Calculated properties

Q: What does transition-state theory with Eckart tunneling on PBE0-D3(BJ)//ωB97X-D3(BJ) give for the gas-phase reaction Si(CH3)3(N(CH3)2) + cyclo[OSiH2OSiH2OSiH2] → Si(CH3)3(OSiH2OSiH2OSiH2N(CH3)2) (second reactant: a molecular model of a siloxane ring of three Si; surface modeled: silica) (remark: not checked against measurements)?
A: The log10 of the rate constant in cm³ molecule⁻¹ s⁻¹ (100 °C, high-pressure limit) is -30.0, the log10 of the rate constant in cm³ molecule⁻¹ s⁻¹ (200 °C, high-pressure limit) is -27.1, the log10 of the rate constant in cm³ molecule⁻¹ s⁻¹ (300 °C, high-pressure limit) is -25.3 and the log10 of the rate constant in cm³ molecule⁻¹ s⁻¹ (400 °C, high-pressure limit) is -23.9.

Task: estimate the transition-state theory with Eckart tunneling on PW6B95-D3(BJ)//ωB97X-D3(BJ) (ωB97X-V for some structures) result for the gas-phase reaction MoOCl4 + SiH3OH → Mo(OSiH3)(OH)Cl4 (second reactant: a molecular model of a lone silanol, in its smallest model; surface modeled: silica) (remark: not checked against measurements).
Answer: log10 of the rate constant in cm³ molecule⁻¹ s⁻¹ (100 °C, high-pressure limit) -27.4, log10 of the rate constant in cm³ molecule⁻¹ s⁻¹ (200 °C, high-pressure limit) -24.8, log10 of the rate constant in cm³ molecule⁻¹ s⁻¹ (300 °C, high-pressure limit) -23.0 and log10 of the rate constant in cm³ molecule⁻¹ s⁻¹ (400 °C, high-pressure limit) -21.7